According to r2SCAN+rVV10 + SOC, free-standing 2H-phase MoSe2 monolayer with one Se atom replaced by OH (remark: depends on the cell's size; such values missed their lab check) has a trap level Et − Ev (0/-) of 1.65 eV, a trap depth Ec − Et (0/-) of -0.18 eV and an ε(0/-1) − E_vac of -3.83 eV. At the HSE06-D3//r2SCAN+rVV10 level, atomic H adsorbed on β-Si3N4(0001) with 6.0 F and 6.0 NH per nm² (areal density of adsorbates: 0.67 nm⁻²) (remark: not checked against measurements) shows an adsorption energy E_ads (negative = exothermic) of -0.04 eV and a binding energy relative to ½ H2 (negative = more stable than ½ H2) of 2.22 eV. At the transition-state theory on rev-vdW-DF2//r2SCAN+rVV10 level, the etch step (*O)2Si(OH)2 + H2O(g) + H2O(g) → (*O)Si(OH)3 + *OH + H2O(g) (H2O breaking the Si-O back bond, with a second H2O as the proton's relay) on α-quartz SiO2(0001) with a silanol number of 9.7 OH/nm² (all geminal) (lateral cell size: 1.44 nm²) (remark: r2SCAN+rVV10 missed its lab check on barriers) shows a log10 of the rate constant in s⁻¹ for passage from the adsorbed state through the TS at 25 °C of -22.1, a log10 of the rate constant in s⁻¹ for passage from the adsorbed state through the TS at 250 °C of -7.7 and a log10 of the rate constant in s⁻¹ for passage from the adsorbed state through the TS at 600 °C of 0.1. According to TASK, an O vacancy near the interface of amorphous HfO2 on amorphous InGa3Zn2O8 (1.7 Å into the amorphous InGa3Zn2O8 from interface 2, at a site bonded to 2 Ga + 1 In + 1 Zn) (remark: one site in one model; shallow levels aren't counted; a nearby site is lower; a lower state of another sort isn't counted; includes a wider rearrangement of the stack; a lower structure may be missing) has a stable charge state at the VBM of amorphous InGa3Zn2O8 of 2 e and a stable charge q with the Fermi energy at the amorphous InGa3Zn2O8 conduction-band edge of 0.00 e. According to RPBE + Boltzmann transport, CsCl-type LuPd (Pm-3m) (remark: the same calculation in r2SCAN missed its lab check) has a ρph(295 K) of 7.83 μΩ cm, a ρph(373 K) of 9.96 μΩ cm and a ρph(673 K) of 18.1 μΩ cm. At the ωB97M-V//ωB97X-D3(BJ) level, gaseous MoOF3 (name: trifluorooxomolybdenum) shows a contribution of molybdenum 4d atomic orbitals to the molecular orbital holding the excess electron in the relaxed anion of 64 %, a contribution of fluorine 2p atomic orbitals to the molecular orbital holding the excess electron in the relaxed anion of 13 %, a contribution of oxygen 2p atomic orbitals to the molecular orbital holding the excess electron in the relaxed anion of 10 %, a contribution of molybdenum 5s atomic orbitals to the molecular orbital holding the excess electron in the relaxed anion of 8 %, an excess-electron orbital weight outside the occupied free-atom shells (relaxed anion) of 5 % and an excess-electron orbital RMS radius (optimised anion) of 1.4 Å. At the HSE06 ΔSCF on r2SCAN+rVV10 geometries level, a C atom (bonded to 3 H and C; one of 6 alike) of gaseous bis(tert-butylimido)bis(dimethylamido)molybdenum (Mo(NtBu)2(NMe2)2) (free molecule) (remark: its lab check passed, but lacked some of these elements) shows a binding energy Eb of the carbon 1s level with respect to the vacuum level on a scale anchored to one measured peak of 289.92 eV and a C 1s binding energy shift relative to C bonded to 4 H in gas-phase CH4 of -0.92 eV. According to DFT (r2SCAN), an added Na atom in a-Si2N2O (defect charge +1, EF at mid-gap, mean over cells (lowest-energy site in each)) (remark: not checked against measurements; a learned potential made the glass; the guest binds to a flaw of the glass in some cells) has a solution energy relative to bulk Na of -1.35 eV and an insertion energy relative to an isolated Na atom of -2.43 eV. At the optB88-vdW//rev-vdW-DF2 level, cyclo[CH(SiI3)CHCHCHCH] adsorbed on Ru/Si-terminated CsCl-type RuSi(110) (remark: the same calculation in rev-vdW-DF2 missed its lab check on binding energies) shows a harmonic Gibbs free energy of adsorption at 10 Pa and 200 °C of 0.05 eV, a harmonic Gibbs free energy of adsorption at 10 Pa and 300 °C of 0.38 eV and a harmonic Gibbs free energy of adsorption at 10 Pa and 400 °C of 0.70 eV. According to HSE06 ΔSCF on r2SCAN geometries, an In atom (neighbours O at 2.07, 2.10, 2.13, 2.15 and 2.17 Å; nearest metal Ga at 3.02 Å; 2.26 Å from the defect) at an O vacancy (charge +2; the missing O was bonded to 1 In, 1 Ga and 1 Zn; nearest metals Zn at 2.0 Å, In at 2.3 Å, Ga at 2.9 Å, Zn at 3.2 Å and Ga at 3.3 Å) in amorphous InGaZnO4 of low density (4.75 g/cm³) (remark: not checked against measurements; a learned potential made the glass; without the cell's charged background, about 0.2 eV higher per unit of positive charge) has an indium 3d core-level binding energy minus its mean value in the film without defects of 0.56 eV. According to rev-vdW-DF2, CH2C(N)CH2O(ads) → CH2C(CH2)N(ads) + O(ads) on the Cu(111) surface (remark: not checked against measurements) has a reaction energy at infinite separation of the adsorbed species of 0.50 eV. According to DFT-PBEsol, the band of the wag of CH2 bonded to C and N (3 modes per cell) at the reacting site after the step Si-H* + Hf(NEtMe)4 → Si-Hf(NEtMe)3* + HNEtMe on Si(111):H with one H on every atop site (slab model with a cell area of 1.2 nm²) (remark: not checked against measurements; the product may have lower forms; rough, from few k-points) has an infrared intensity per cell, sum of the two in-plane polarizations of 69 km/mol. At the r2SCAN+rVV10 level, HfCl4 adsorbed on bare Ru(10-10) (0.92 nm² cell) (remark: r2SCAN+rVV10's magnetism here may be an artefact) shows a molecular E_ads, negative for exothermic adsorption of -4.35 eV. According to transition-state theory on HSE06-D3(BJ)//r2SCAN+rVV10, bis(ethylcyclopentadienyl)ruthenium adsorbed on a full inhibitor layer of (dimethylamino)trimethylsilane (bound by SiMe3(NMe2) + H* → SiC3H9* + C2H7N; 2.5 per nm²) on a-HfO2 slab with 6.7 surface OH per nm² (1.19 nm² periodic slab model) (remark: not checked against measurements; one patch of a glass that a learned potential made; with estimated vibrations) has an Arrhenius activation energy Ea,des for desorption of the intact molecule, T = 250 °C of 0.90 eV, a decadic logarithm of the molecular desorption rate constant in s⁻¹ at 150 °C of 7.5, a decadic logarithm of the molecular desorption rate constant in s⁻¹ at 250 °C of 9.6 and a decadic logarithm of the molecular desorption rate constant in s⁻¹ at 350 °C of 11.0. According to transition-state theory on rev-vdW-DF2//r2SCAN+rVV10, the reaction O-H* + WCl5 → O-WCl4* + HCl at a full inhibitor layer of aniline (bound by aniline + OH* → C6H6N* + H2O; 4.5 per nm²) on a-Al2O3 slab with 7.2 surface OH per nm² (1.11 nm² periodic slab, gas held at 10 Pa) (remark: not checked against measurements; from a constrained structure, not a true saddle; one patch of a glass that a learned potential made; the slab has a lower form; with estimated vibrations) has a log10(k/s⁻¹) from the adsorbed state at 400 °C of -10.5. At the r2SCAN on HSE06 geometries level, Al_Si in 4H-carborundum (4H polytype, charge 0, spin 1/2, on the hexagonal site of Si, about C1 symmetry, nucleus: Si with 4 C at 1.86 to 1.90 Å, 4.83 Å from the atom with the most spin) (remark: the cell is far too small for this state; sensitive to the k-mesh) shows a net spin within the atom's Voronoi cell of 0.004 electrons.